DFT results

* SnGe3Si6 in I-4m2, no. 119: PET-MAD-S 1.6 (machine-learned potential) isotropic shear modulus μ (Hill approximation) 44.32 GPa, polycrystalline Young's modulus (Hill) 111.3 GPa, single-crystal elastic constant C11 140.4 GPa, single-crystal elastic constant C12 32.32 GPa, single-crystal elastic constant C13 54.62 GPa, single-crystal elastic constant C33 119.8 GPa
* Ta5WC6 in C222, no. 21: PET-OMat-S (machine-learned potential) isotropic shear modulus μ (Hill approximation) 50.60 GPa, polycrystalline Young's modulus (Hill) 141.2 GPa, Poisson's ratio from the Hill-averaged bulk and shear moduli 0.395, longitudinal sound speed in the polycrystalline material 5.030 km s⁻¹, polycrystalline transverse sound velocity 2.095 km s⁻¹, Debye temperature from elastic constants 293.2 K
* SiGe3S4 in Cm: r2SCAN+D3(BJ) isotropic shear modulus μ (Hill approximation) 20.51 GPa, polycrystalline Young's modulus (Hill) 49.65 GPa, maximum phonon frequency at Γ (simulation cell) 531.3 cm^-1, mixing enthalpy with respect to Cmc21 SiS and Cmc21 GeS -0.162 meV per atom, Poisson's ratio from the Hill-averaged bulk and shear moduli 0.210
* InBiF4 in C2/c, no. 15: PET-MAD-S 1.6 (machine-learned potential) isotropic shear modulus μ (Hill approximation) 12.72 GPa, polycrystalline Young's modulus (Hill) 29.97 GPa, Poisson's ratio from the Hill-averaged bulk and shear moduli 0.178, longitudinal sound speed in the polycrystalline material 2.399 km s⁻¹, polycrystalline transverse sound velocity 1.502 km s⁻¹, Debye temperature from elastic constants 182.6 K
* Ga5In2As6Sb in R3m, no. 160: PET-OMAD-S (machine-learned potential) isotropic shear modulus μ (Hill approximation) 29.50 GPa, polycrystalline Young's modulus (Hill) 75.49 GPa, single-crystal elastic constant C11 102.1 GPa, single-crystal elastic constant C12 36.58 GPa, single-crystal elastic constant C13 30.15 GPa, single-crystal elastic constant C33 115.5 GPa
* Mg4BeSe3Te2 in Imm2, no. 44: GGA-PBEsol isotropic shear modulus μ (Hill approximation) 15.82 GPa, polycrystalline Young's modulus (Hill) 42.66 GPa, Poisson's ratio from the Hill-averaged bulk and shear moduli 0.348, longitudinal sound speed in the polycrystalline material 4.268 km s⁻¹, polycrystalline transverse sound velocity 2.061 km s⁻¹
* RbAu3Si in R3m: GGA-PBEsol isotropic shear modulus μ (Hill approximation) 19.54 GPa, polycrystalline Young's modulus (Hill) 53.57 GPa, single-crystal elastic constant C11 124.5 GPa, single-crystal elastic constant C12 72.72 GPa, single-crystal elastic constant C13 49.78 GPa, single-crystal elastic constant C33 70.33 GPa
* Zr4N in Pm-3m: PET-OMAD-S (machine-learned potential) isotropic shear modulus μ (Hill approximation) 50.10 GPa, polycrystalline Young's modulus (Hill) 133.3 GPa, single-crystal elastic constant C11 176.7 GPa, single-crystal elastic constant C12 107.6 GPa, single-crystal elastic constant C44 64.30 GPa, Poisson's ratio from the Hill-averaged bulk and shear moduli 0.330
* Hg2Cd2SeTe3 in P3m1, no. 156: Stillinger-Weber (force field) isotropic shear modulus μ (Hill approximation) 18.05 GPa, polycrystalline Young's modulus (Hill) 47.69 GPa, single-crystal elastic constant C11 70.42 GPa, single-crystal elastic constant C12 33.69 GPa, single-crystal elastic constant C13 29.85 GPa, single-crystal elastic constant C33 72.48 GPa
* scheelite zirconium orthogermanate, under 10 GPa: PET-OMAD-S (machine-learned potential) isotropic shear modulus μ (Hill approximation) 96.75 GPa, polycrystalline Young's modulus (Hill) 258.4 GPa, single-crystal elastic constant C11 448.8 GPa, single-crystal elastic constant C12 206.9 GPa, single-crystal elastic constant C13 167.6 GPa, single-crystal elastic constant C33 388.0 GPa
* Ag3GeS4 in I-42m, no. 121: MACE-MPA-0 (machine-learned potential) isotropic shear modulus μ (Hill approximation) 12.43 GPa, polycrystalline Young's modulus (Hill) 34.33 GPa, single-crystal elastic constant C11 56.20 GPa, single-crystal elastic constant C12 45.64 GPa, single-crystal elastic constant C13 42.97 GPa, single-crystal elastic constant C33 56.83 GPa
* SrScAu2Ga2 in P-3m1: MACE-MPA-0 (machine-learned potential) isotropic shear modulus μ (Hill approximation) 30.97 GPa, polycrystalline Young's modulus (Hill) 79.44 GPa, single-crystal elastic constant C11 132.0 GPa, single-crystal elastic constant C12 61.81 GPa, single-crystal elastic constant C13 29.56 GPa, single-crystal elastic constant C33 76.37 GPa